1. amorphous SiO2 bearing 4.1 OH groups per square nanometer, surface O atom (bonded to Si; accepting an H bond from N, accepting an H bond from O; 0.4 Å below the adsorbate-free surface's top heavy atom) beside reacted Zr(NEtMe)4 (turned into C12H34N4Zr (with H2 from the slab, on O)), coverage 0.69 per nm²: r2SCAN on r2SCAN+rVV10 geometries (remark: one small patch, and a learned potential made the glass; the surface is metastable, as it has a lower form; other products may be lower) ground-state Bader charge of O -1.53 e, net Bader charge of the core-ionized oxygen atom, core-hole charge included -0.85 e